{"compound": "W (tungsten)", "space_group": "Im-3m", "system": "[01-1] step (for a miscut toward (111)) on the (211) surface, no reconstruction, monolayer-high, from the (433) vicinal surface with 6.4 Å wide terraces", "method": "r2SCAN+rVV10 on rescaled PBEsol geometries", "remark": "this method missed its lab check; not converged with the slab's thickness or the k-mesh; depends on the convention for the terraces' area, here their perpendicular projection", "step formation energy per period [meV]": 395, "step formation energy per length [meV/Å]": 88.2}
{"compound": "rhombohedral LaAlO3", "space_group": "R-3c", "system": "Sn on Al's site, net spin 1 μB at charge 0 and 0 μB at charge -1", "method": "HISS", "remark": "one charge is never the lowest (negative U); from an extrapolated curve; such barriers missed their lab check, and real ones can be far lower", "Marcus capture barrier (electron capture at charge 0) [eV]": 0.11, "Marcus capture barrier (hole capture at charge -1) [eV]": 2.47}
{"compound": "periclase (magnesia)", "system": "Re substituting for Mg, M_tot = 3 μ_B at q = +2, M_tot = 2 μ_B at q = +1", "method": "DD-r2SCAN", "remark": "the carrier changes its orbital on the way; such barriers missed their lab check, and real ones can be far lower", "Marcus capture barrier (electron capture at charge +2) [eV]": 1.32, "classical capture barrier from the configuration-coordinate curves (hole capture at charge +1) [eV]": 2.49, "Marcus capture barrier (hole capture at charge +1) [eV]": 2.29}
{"compound": "gaseous RhH(SiCl3)Cl3", "method": "ωB97X-D3(BJ)", "remark": "a species has a lower, rearranged form", "dipole moment [D]": 4.90}
{"compound": "an extra Al atom in amorphous GeS2", "system": "charge 0, mean over cells", "method": "PBEsol on r2SCAN geometries", "remark": "not checked against measurements; a learned potential made the glass; charge or spin leaves the guest in some cells; the guest binds to a flaw of the glass in some cells; a lower path may be missing", "barrier to migrate 10 Å from its lowest site [eV]": 2.67}
{"compound": "4H-silicon carbide", "system": "Pt interstitial, 4H polytype, charge -1, spin 1/2, about C1 symmetry, nucleus: Pt with 3 C at 2.01 to 2.30 Å and 5 Si at 2.13 to 2.60 Å, part of the defect, 2.13 Å from the atom with the most spin", "method": "PBEsol on HSE06 geometries", "net spin on the atom (in its Voronoi cell) [electrons]": 0.006}
{"compound": "HfO2 (amorphous, surface OH: 6.7 nm⁻²)", "system": "band of the O-H stretch of OH bonded to two Hf (2 modes per cell) at the reacting site after the step O-H* + O-HfCl3* → (O)2HfCl2* + HCl (earlier: HfCl4 binds at O-H and loses Cl as HCl), supercell cross-section 1.2 nm²", "method": "rev-vdW-DF2", "remark": "not checked against measurements; one small patch, and a learned potential made the glass; the product may have lower forms", "infrared intensity (per cell, field normal to the surface) [km/mol]": 32}
{"compound": "(0001)-oriented α-quartz SiO2 with 2 F in place of each of 2.8 O atoms per nm² of its originally bare, siloxane-bridged surface", "system": "reaction O(surface) + 2 HF(g) → 2 F(surface) + H2O(g), 1.44 nm^2 surface supercell", "method": "rev-vdW-DF2//r2SCAN+rVV10", "remark": "not checked against measurements", "mean reaction energy (from zero up to this coverage) [eV]": -1.57, "mean reaction energy (from 1.4 per nm² up to this coverage) [eV]": -1.44}
{"compound": "H_i near the SiO2/Si0.75Ge0.25(110) interface, Si0.75Ge0.25 coherently strained to Si", "system": "depth 2.2 Å in Si0.75Ge0.25 (interface 1), 2-fold Si coordination for q = +1, 1-fold for q = -1", "method": "HISS", "remark": "one site in one model; the same calculation in HSE06 missed its lab check", "transition level above valence band of Si0.75Ge0.25 (+1/0) [eV]": 0.52, "transition level above valence band of Si0.75Ge0.25 (0/-1) [eV]": 0.98}
{"compound": "zincblende gallium(III) arsenide", "system": "vanadium substituting for Ga, charge -1, spin 3/2, about C3v symmetry, nucleus: As with 4 Ga at 2.44 to 2.45 Å, 6.08 Å from the atom with the most spin, mean of 3 alike", "method": "DD-PBE0 on HSE06 geometries", "quadrupole coupling eQVzz/h of ⁷⁵As [MHz]": -6.73, "net spin on the atom (in its Voronoi cell) [electrons]": 0.001}
{"compound": "the aqueous cleavage of the Ge-Si bond of Ge(SiH3)3-SiH3 (a cluster model of SiGe) by water (helped by H3PO4)", "system": "3 further explicit waters, etchant at 1 mol/L, direct path with no adduct", "method": "ωB97M-V/SMD//B3LYP-D4", "remark": "this method missed its lab check", "electronic energy of the reactant complex relative to the separated reactants [kJ/mol]": -28.3, "electronic energy of the transition state relative to the separated reactants (Ge-O forms, Ge-Si breaks and H transfer) [kJ/mol]": 154.1, "electronic energy of the product complex relative to the separated reactants [kJ/mol]": -1.8}
{"compound": "gaseous ZrF4(thf)", "system": "name: tetrafluoro(tetrahydrofuran)zirconium", "method": "G0W0@ωB97X-D3(BJ)//ωB97X-D3(BJ)", "remark": "not checked against measurements", "binding energy of occupied level 1 (counted from the highest, with levels of like energy grouped) [eV]": 11.6, "binding energy of occupied level 2 (counted from the highest, with levels of like energy grouped) [eV]": 13.2, "binding energy of occupied level 3 (counted from the highest, with levels of like energy grouped) [eV]": 13.2, "binding energy of occupied level 4 (counted from the highest, with levels of like energy grouped) [eV]": 13.6, "binding energy of occupied level 5 (counted from the highest, with levels of like energy grouped) [eV]": 13.8, "binding energy of occupied level 6 (counted from the highest, with levels of like energy grouped) [eV]": 14.1}
{"compound": "Ge(100)-(2×1):H, one H per surface dimer atom", "system": "reaction Ge-H* + ZrCl4 → Ge-ZrCl3* + HCl (ligand exchange on a hydrogen-ended surface), periodic surface cell, 1.28 nm²", "method": "transition-state theory on RPBE//r2SCAN+rVV10", "remark": "not checked against measurements", "log10 of the rate of crossing the barrier in s⁻¹ (from the gas at 1 Torr, per free site, 100 °C)": -23.8, "log10 of the rate of crossing the barrier in s⁻¹ (from the gas at 1 Torr, per free site, 200 °C)": -18.4, "log10 of the rate of crossing the barrier in s⁻¹ (from the gas at 1 Torr, per free site, 300 °C)": -14.8, "log10 of the rate of crossing the barrier in s⁻¹ (from the gas at 1 Torr, per free site, 400 °C)": -12.3}
{"compound": "TaH2(CH3O)3 + H2 → TaH3(CH3O)2 + CH3OH (gas-phase protonolysis)", "method": "transition-state theory with Eckart tunneling on r2SCAN-D4//ωB97X-D3(BJ)", "remark": "the same calculation in ωB97M-V missed its lab check on rates", "log10 of the rate constant in cm³ molecule⁻¹ s⁻¹ (100 °C, high-pressure limit)": -28.5, "log10 of the rate constant in cm³ molecule⁻¹ s⁻¹ (200 °C, high-pressure limit)": -24.8, "log10 of the rate constant in cm³ molecule⁻¹ s⁻¹ (300 °C, high-pressure limit)": -22.6, "log10 of the rate constant in cm³ molecule⁻¹ s⁻¹ (400 °C, high-pressure limit)": -21.1}
{"compound": "Mo (molybdenum)", "space_group": "Im-3m", "system": "Si-Cl complex formed by replacing two Mo atoms with one Si and one Cl, 108 atoms in the defect-free supercell", "method": "r²SCAN", "remark": "not checked against measurements; may not be converged with the k-mesh; only an order of magnitude, with no vibrational entropy", "log10 of the equilibrium pairing constant (the pairs' concentration over the product of the lone atoms', all per host atom, in dilute solution at 100 °C)": 1.6, "log10 of the equilibrium pairing constant (the pairs' concentration over the product of the lone atoms', all per host atom, in dilute solution at 400 °C)": 1.3}
{"compound": "W2N (ditungsten nitride)", "space_group": "I41/amd", "system": "vanadium substituting for W", "method": "r²SCAN", "Bader charge of V [e]": 1.13, "magnetic moment of V [μB]": 0, "relaxation volume [Å³]": -2.5, "shortest V-N distance [Å]": 2.05}
{"compound": "the gas-phase protolysis WF5I + HI → WF4I2 + HF", "method": "transition-state theory with Eckart tunneling on ωB97M-V//ωB97X-D3(BJ)", "remark": "this method missed its lab check on rates; part of the path wasn't followed, so the barrier may be higher", "log10 of the reaction probability per collision (100 °C, high-pressure limit)": -19.1, "log10 of the reaction probability per collision (200 °C, high-pressure limit)": -16.0, "log10 of the reaction probability per collision (300 °C, high-pressure limit)": -13.9, "log10 of the reaction probability per collision (400 °C, high-pressure limit)": -12.4}
{"compound": "a shorted capacitor of tetragonal (P4mm) BaTiO3 (001) between Pt(001) electrodes", "system": "17 cation planes thick, ending in BaO, fcc Pt strained to fit the film, abrupt single-domain model, with La in place of all the outermost cations at its top interface, polarized away from the top interface, reached by spontaneous reversal from the opposite polarity", "method": "r2SCAN+rVV10", "remark": "not checked against measurements", "out-of-plane zero-field polarization of the structure in the film's middle [μC/cm²]": 35.9, "electric displacement field in the film's middle [μC/cm²]": 36.2, "out-of-plane strain in the film's middle (relative to the bulk at the same in-plane lattice) [%]": 0.1, "mean out-of-plane polar cation-anion offset in the bulk [Å]": 0.14}
{"compound": "bare (111) surface of cubic bixbyite Y2O3", "system": "C atom (in C3H9Si; bonded to 3 H and Si, and to Y of the surface) of reacted SiMe3Cl (split into C3H9Si (on O and Y) and Cl (on Y)), surface concentration Γ = 0.52 nm⁻²", "method": "r2SCAN ΔSCF on r2SCAN+rVV10 geometries", "remark": "its lab check passed, but had no case like this; other products may be lower", "core-level C 1s binding energy (from the vacuum level of the adsorbate-free surface, calibrated to one measured line) [eV]": 289.62}
{"compound": "one Y atom on free-standing monolayer h-BN with a 21.8° tilt boundary of pentagons and heptagons, with N-N bonds", "system": "where it lands from above", "method": "r2SCAN+rVV10", "Bader charge of Y [e]": 0.42, "Hirshfeld moment of Y [μB]": 0.49, "net spin moment [μB]": 1, "shortest Y-N distance [Å]": 2.64, "shortest Y-B distance [Å]": 2.75}
{"compound": "Pd(111) bearing 3.8 terrace Br per nm²", "system": "etch step *PdBr + *Br → PdBr2(g) (the Pd is an adatom, and takes Br from the terrace), 1.05 nm^2 surface supercell", "method": "r2SCAN+rVV10", "remark": "not checked against measurements; r2SCAN+rVV10's magnetism here may be an artefact", "reaction energy (to the adsorbed products, before desorption) [eV]": -0.40, "reaction energy (to the adsorbed product in its lowest form found) [eV]": -0.53}
{"compound": "ZrO2, tetragonal, S.G. P42/nmc, cation sites 3.12% Ca and 3.12% W", "system": "fully relaxed, single Zr30CaWO64 SQS", "method": "LDA", "remark": "the same calculation in r2SCAN+rVV10 missed its lab check", "mean static permittivity (at fixed strain)": 39.5, "lowest principal static permittivity (at fixed strain)": 24.9, "middle principal static permittivity (at fixed strain)": 44.0, "highest principal static permittivity (at fixed strain)": 49.4}
{"compound": "uncovered (111) face of aluminum", "system": "Ti atom (in Cl3Ti; bonded to 3 Cl, and to 4 Al of the surface) of the adsorbed product of the step TiCl4 → TiCl3* + Cl*, surface concentration Γ = 0.91 nm⁻²", "method": "RPBE ΔSCF on r2SCAN+rVV10 geometries", "remark": "not checked against measurements; the product may have lower forms; less sure for a transition metal in a compound", "core-level Ti 2p3/2 binding-energy shift (relative to Ti bonded to 4 Cl in gaseous TiCl4, after adding the adsorbate-free surface's work function) [eV]": -6.41}
{"compound": "Al(acac)Cl2 adsorbed on Al/Cu-terminated θ-CuAl2(101)", "system": "acac: acetylacetonate", "method": "detailed balance with unit sticking on r2SCAN+rVV10//rev-vdW-DF2", "remark": "the same calculation in rev-vdW-DF2 missed its lab check on binding energies; some starts fell apart, so it may be short-lived", "log10 of the desorption rate constant in s⁻¹ (200 °C)": 6.8, "log10 of the desorption rate constant in s⁻¹ (300 °C)": 9.0, "log10 of the desorption rate constant in s⁻¹ (400 °C)": 10.5}